## (11-20)-oriented C$_3$Ta$_3$W surface (space group R3m), 4.6 Å thick film
HSE06 hybrid DFT results
remark: doubtful: it includes the strain energy of another functional's geometry
surface energy γ: 3.4 J m⁻²

## GeS, N$_{S}$ defect in a sheet, x_N = 3.7%
r2SCAN meta-GGA results
z$_{max}$ − z$_{min}$ of the atomic positions: 1.513 Å
mean distance between the dopant and its 3 nearest neighbours: 1.953 Å
per-atom area change ΔA/A$_0$: -1.002 %

## BSe$_2$Ta$_2$ (space group R-3m), 2D slab, 2-layer stack
r²SCAN+D3(BJ) results
remark: doubtful
vacuum work function: 5.3 eV

## AlCa$_4$Cu$_3$ (space group Pmm2), V$_{Al}^{0}$ defect, 32-atom host supercell
r²SCAN+D3(BJ)-ATM results
density of states within about 0.4 eV of the Fermi energy: 0.626 states/eV per atom